r2SCAN+SOC gives AgGa4AlTe8 (P-42m) (remark: doubtful) a hole mass (harmonic mean over directions) of 0.224 m_e.
HSE06 hybrid DFT gives As<sub>2</sub>O<sub>3</sub> (arsenic trioxide) (#159) (at 5 gigapascals) a computed band gap of 3.68 eV. Measurements on As2O3 (monoclinic, P21/c) at ambient pressure find a band gap of 4.0 eV.